Simulation summary

1. rhombohedral V4Pt [No. 166]: PET-MAD-S 1.6 (machine-learned potential) compression modulus 191 GPa
2. Ti6CoNi2Pd3 [Cmmm]: r²SCAN compression modulus 171 GPa
3. tetragonal Zr2NbCN2 [No. 139]: PET-OMAD-S (machine-learned potential) compression modulus 233 GPa
4. CdHg2Te3 [Cmc21]: PET-OMAD-S (machine-learned potential) compression modulus 39 GPa
5. Rb2YScS4 [P-3m1]: PBEsol compression modulus 49 GPa
6. monoclinic BaHCl2 [No. 10]: PBEsol compression modulus 34 GPa
7. hexagonal Ca3Ag3AsP2 [No. 174]: LDA compression modulus 83 GPa
8. monoclinic Pd5Cu7 [No. 12]: EAM (force field) compression modulus 140 GPa
9. orthorhombic BeHg3TeS3 [No. 38]: PET-OMat-S (machine-learned potential) compression modulus 48 GPa
10. monoclinic Nb2WSi4Ge2 [No. 5]: PBEsol compression modulus 190 GPa
11. Sr2NiF6 [P-3m1]: HSE06 compression modulus 84 GPa
12. tetragonal ordered Al2SiSe0.5S0.5 [No. 82]: HSE06 compression modulus 68 GPa
13. LaAuGa2 [Cmcm]: PET-OMat-S (machine-learned potential) compression modulus 74 GPa
14. triclinic ordered BaSn0.25Si0.75Ge [No. 1]: PET-OMat-S (machine-learned potential) compression modulus 41 GPa
15. Hf2Zr3C5 [C2/m]: SevenNet-0 (machine-learned potential) compression modulus 246 GPa
16. rhombohedral InSbTe2 [No. 160]: r²SCAN compression modulus 22 GPa
17. tetragonal SrLaGe4 [No. 119]: PBEsol compression modulus 57 GPa
18. trigonal CsTlTaCl6 [No. 156]: r²SCAN compression modulus 13 GPa
19. trigonal AlPSiS [No. 156]: PET-OMat-S+D3(BJ) (machine-learned potential) compression modulus 42 GPa
20. monoclinic Y3Zn2Si4 [No. 12]: PBEsol compression modulus 99 GPa
21. K3AgF4 [P63/mmc]: PET-MAD-S 1.6 (machine-learned potential) compression modulus 41 GPa
22. orthorhombic ScRh6Ga5 [No. 65]: PBEsol compression modulus 204 GPa
23. triclinic ordered Cs0.5Rb0.5Se3 [No. 1]: PET-OMat-S (machine-learned potential) compression modulus 8 GPa
24. monoclinic PtCu4Ag [No. 12]: EAM (force field) (remark: doubtful: it relaxed to a cell whose proportions differ from the given one's by over 8%) compression modulus 108 GPa